Calculated properties

Q: What does SevenNet-l3i5 (machine-learned potential) give for TaAlF6 in Fm-3m?
A: The lowest optical phonon frequency at Γ (imaginary shown as negative) is -62.54 cm-1.

Task: estimate the PET-MAD-S 1.6 (machine-learned potential) result for LiBa2AgAs2 in P-6m2.
Answer: lowest optical phonon frequency at Γ (imaginary shown as negative) 66.87 cm-1

Q: What does optB88-vdW give for Y3FeSb in Pm-3m?
A: The lowest optical phonon frequency at Γ (imaginary shown as negative) is 64.00 cm-1.

Q: What does PBEsol give for MgSe2 in R-3m (under biaxial strain of +1.2% in the (0001) plane)?
A: The lowest optical phonon frequency at Γ (imaginary shown as negative) is 82.02 cm-1.

Task: estimate the PET-OMat-S (machine-learned potential) result for Ta2W2Co in I4/mmm (remark: not the ground state).
Answer: lowest optical phonon frequency at Γ (imaginary shown as negative) 82.71 cm-1

Task: estimate the r2SCAN result for Mg2Zn4Se3Te3 in P3m1.
Answer: lowest optical phonon frequency at Γ (imaginary shown as negative) 23.75 cm-1

Q: What does PET-OMat-S (machine-learned potential) give for SrCaIr4Ge4 in Cmmm (+1.5% biaxial strain in the (001) plane)?
A: The lowest optical phonon frequency at Γ (imaginary shown as negative) is 66.89 cm-1.

Q: What does PBEsol give for NaCaLaF6 in P3 (under biaxial strain of -1% in the (0001) plane)?
A: The lowest optical phonon frequency at Γ (imaginary shown as negative) is 92.36 cm-1, the ⟨ε_∞⟩ is 2.511, the n_∞ (orientational average) is 1.585 and the linear birefringence (e-ray index minus o-ray index) is 0.029.

Task: estimate the PBEsol result for PdIrGe in P63mc.
Answer: lowest optical phonon frequency at Γ (imaginary shown as negative) 89.54 cm-1, ρ_ph(300 K) in the ab plane 8.226 uOhm cm, ρ_ph(300 K) along c 18.90 uOhm cm, electron-phonon coupling constant λ 0.270 and electron MFP at 300 K 13.96 nm

Q: What does LDA give for GaB2P3 in Imm2?
A: The lowest optical phonon frequency at Γ (imaginary shown as negative) is 140.0 cm-1.

Task: estimate the PBEsol result for Ga5P3Sb2 in R3m.
Answer: lowest optical phonon frequency at Γ (imaginary shown as negative) 35.83 cm-1

Task: estimate the HSE06 result for Sr2CdSb2 in Cmc21.
Answer: lowest optical phonon frequency at Γ (imaginary shown as negative) 52.22 cm-1

Task: estimate the PBEsol result for ordered PbS0.2Se0.4Te0.4 in R-3m.
Answer: lowest optical phonon frequency at Γ (imaginary shown as negative) 29.19 cm-1, orientation-averaged phonon thermal conductivity at 300 K 1.070 W/m·K, lattice thermal conductivity perpendicular to the c axis at 300 K 1.069 W/m·K, lattice thermal conductivity in the c direction at 300 K 1.071 W/m·K and average lattice thermal conductivity of the isotopically pure crystal at 300 K 1.072 W/m·K

Task: estimate the r²SCAN+D3(BJ) result for Sn2SiS2Se4 in P3m1.
Answer: lowest optical phonon frequency at Γ (imaginary shown as negative) 19.05 cm-1

Task: estimate the PBEsol result for Ta2NbGa2 in P4/mbm (constrained to the Ta2NbSi2 lattice).
Answer: lowest optical phonon frequency at Γ (imaginary shown as negative) 88.69 cm-1

Q: What does r²SCAN+D3(BJ) give for Mg2Al2S3Te2 in P-3m1 (under 1.5 GPa)?
A: The lowest optical phonon frequency at Γ (imaginary shown as negative) is 35.75 cm-1.

Task: estimate the PBEsol result for CrMnAl in I4mm.
Answer: lowest optical phonon frequency at Γ (imaginary shown as negative) 280.6 cm-1

Q: What does r2SCAN give for Hf2Mn in I4/mmm (constrained to the Ta2Mn lattice)?
A: The lowest optical phonon frequency at Γ (imaginary shown as negative) is 107.1 cm-1.

Q: What does PET-OMAD-S (machine-learned potential) give for HfTaZnGa in I-4m2?
A: The lowest optical phonon frequency at Γ (imaginary shown as negative) is 117.9 cm-1.

Q: What does PET-OMAD-S (machine-learned potential) give for Nb3W5 in I-4m2?
A: The lowest optical phonon frequency at Γ (imaginary shown as negative) is 120.5 cm-1.

Task: estimate the SG4 result for Cu3C in P6322.
Answer: lowest optical phonon frequency at Γ (imaginary shown as negative) 85.41 cm-1

Q: What does r2SCAN give for Cu2SiTe3 in Cmc21?
A: The lowest optical phonon frequency at Γ (imaginary shown as negative) is 41.52 cm-1.

Task: estimate the PBEsol result for CdMg3SeTe3 in Amm2.
Answer: lowest optical phonon frequency at Γ (imaginary shown as negative) 33.85 cm-1

Q: What does PET-OMat-S (machine-learned potential) give for CuIn2 in P4/mmm?
A: The lowest optical phonon frequency at Γ (imaginary shown as negative) is 54.29 cm-1.

Q: What does HISS give for TiSi2S6 in P-31m?
A: The lowest optical phonon frequency at Γ (imaginary shown as negative) is 142.0 cm-1.

Q: What does SOGGA give for Ga2SbN2As in P3m1?
A: The lowest optical phonon frequency at Γ (imaginary shown as negative) is 71.31 cm-1.

Task: estimate the optB88-vdW result for ZnBiAsSe in R3m.
Answer: lowest optical phonon frequency at Γ (imaginary shown as negative) 30.98 cm-1

Task: estimate the rVV10 result for GeH3Cl in Cmc21 (at 4.5 GPa).
Answer: lowest optical phonon frequency at Γ (imaginary shown as negative) 63.50 cm-1

Task: estimate the HSEsol result for PtNiGeSi in Pmm2 (under 7.5 GPa).
Answer: lowest optical phonon frequency at Γ (imaginary shown as negative) 145.0 cm-1

Task: estimate the PET-OMAD-S (machine-learned potential) result for Cu2CdGeS2Se2 in C2.
Answer: lowest optical phonon frequency at Γ (imaginary shown as negative) 51.06 cm-1

Task: estimate the r2SCAN result for Hf2Si in I4/mcm (+2% uniaxial strain along [110], other dimensions held).
Answer: lowest optical phonon frequency at Γ (imaginary shown as negative) 104.8 cm-1

Task: estimate the PBEsol result for MoRh6Sn in P4/mmm.
Answer: lowest optical phonon frequency at Γ (imaginary shown as negative) 122.7 cm-1, ρ_ph(300 K) in the ab plane 14.89 uOhm cm, ρ_ph(300 K) along c 18.19 uOhm cm, electron-phonon coupling constant λ 0.335 and electron MFP at 300 K 6.798 nm